Calculated properties

## Ga5AlN6 in Pmm2, neutral Ga vacancy (site 2 of 3), 48-atom cell
r2SCAN results
mean outward shift of the defect site's first shell of neighbours: 0.185 Å
largest shift of a host atom: 0.208 Å

## tetragonal TaNb4CN4 in #107
PBEsol results
bulk modulus: 326 GPa

## cubic francium scandium silver chloride (Fr2ScAgCl6) in #225
r2SCANh results
calculated band gap: 4.6 eV

## chalcopyrite AgAlSe2 in I-42d, Pb substituting for Al, 1 in 10
r2SCAN results
lattice constant a: 6.013 Å
lattice constant c: 11.15 Å
mean distance from the doped site to its 4 nearest neighbours: 2.797 Å
change in volume per atom: 2.376 %